{"formula": "orthorhombic zinc silicon nitride", "case": "[001]–[100] shear strain: +4.5%", "xc": "CHGNet 0.3.0 (machine-learned potential)", "energy difference ΔE with respect to the unstrained lattice [meV atom⁻¹]": 4.240, "stress in shear [GPa]": 2.818}
{"formula": "Ti4IrNi3", "sg": "R-3m", "case": "-1.6% biaxial strain in the (0001) plane", "xc": "PET-OMat-S (machine-learned potential)", "energy difference ΔE with respect to the unstrained lattice [meV atom⁻¹]": 5.499, "half-trace of the in-plane stress tensor (compression negative) [GPa]": -3.987}
{"formula": "V5Ir intermetallic", "sg": "Cmmm", "case": "+1.5% (100) biaxial strain", "xc": "r2SCAN", "remark": "doubtful", "energy difference ΔE with respect to the unstrained lattice [meV atom⁻¹]": 5.236}
{"formula": "CoNi3Al4", "sg": "Pmmm", "case": "+2% biaxial strain in the (100) plane", "xc": "MACE-MPA-0 (machine-learned potential)", "energy difference ΔE with respect to the unstrained lattice [meV atom⁻¹]": 5.695, "half-trace of the in-plane stress tensor (compression negative) [GPa]": 3.834}
{"formula": "niobium diphosphide", "sg": "C2/m", "case": "+2% (001) biaxial strain", "xc": "r2SCAN+D3(BJ)-ATM", "energy difference ΔE with respect to the unstrained lattice [meV atom⁻¹]": 11.83, "half-trace of the in-plane stress tensor (compression negative) [GPa]": 5.364}
{"formula": "burnt lime", "case": "-1.2% uniaxial deformation along [110]", "xc": "r2SCAN+rVV10", "energy difference ΔE with respect to the unstrained lattice [meV atom⁻¹]": 1.367, "uniaxial stress (tension positive) [GPa]": -2.453}
{"formula": "Hf3ZrSb2As2", "sg": "P-3m1", "case": "-1.5% (10-10) biaxial strain", "xc": "r2SCAN", "energy difference ΔE with respect to the unstrained lattice [meV atom⁻¹]": 5.876, "half-trace of the in-plane stress tensor (compression negative) [GPa]": -2.860}
{"formula": "In3Al2Sb2As3", "sg": "Imm2", "case": "+1% (010) biaxial strain", "xc": "PET-OMat-S (machine-learned potential)", "energy difference ΔE with respect to the unstrained lattice [meV atom⁻¹]": 1.616, "half-trace of the in-plane stress tensor (compression negative) [GPa]": 0.902}